Calculated properties

- C₂₂H₄₀N₂O₄ (space group P1̄, No. 2): r2SCAN+rVV10 average QTAIM atomic volume of C 8.2 Å³, average QTAIM atomic volume of H 6.5 Å³, average QTAIM atomic volume of O 17.7 Å³, average QTAIM atomic volume of N 14.1 Å³
- Mo₂AlC MAX phase (space group P6₃/mmc, No. 194): r2SCAN average QTAIM atomic volume of Mo 15.8 Å³, average QTAIM atomic volume of Al 12.3 Å³, average QTAIM atomic volume of C 9.0 Å³
- RbTlAg2Cl6 (space group R3): r2SCAN+rVV10 average QTAIM atomic volume of Rb 27.7 Å³, average QTAIM atomic volume of Tl 18.4 Å³, average QTAIM atomic volume of Ag 19.8 Å³, average QTAIM atomic volume of Cl 29.7 Å³
- Nb3Be2 (space group P4/mbm): r2SCAN average QTAIM atomic volume of Nb 17.2 Å³, average QTAIM atomic volume of Be 8.4 Å³
- Sr₅In₄ (space group C2/m, No. 12): r2SCAN average QTAIM atomic volume of Sr 24.9 Å³, average QTAIM atomic volume of In 53.3 Å³
- RhAg2Ga8 (space group C2/m): r2SCAN average QTAIM atomic volume of Rh 19.5 Å³, average QTAIM atomic volume of Ag 19.6 Å³, average QTAIM atomic volume of Ga 16.8 Å³
- Rb₂Pu₂SnSe₆ (space group C2/m, No. 12): r2SCAN+rVV10 average QTAIM atomic volume of Rb 29.6 Å³, average QTAIM atomic volume of Pu 21.7 Å³, average QTAIM atomic volume of Sn 17.6 Å³, average QTAIM atomic volume of Se 37.9 Å³
- ScHfCo (space group C2/m, No. 12): r2SCAN average QTAIM atomic volume of Sc 12.6 Å³, average QTAIM atomic volume of Hf 21.3 Å³, average QTAIM atomic volume of Co 22.1 Å³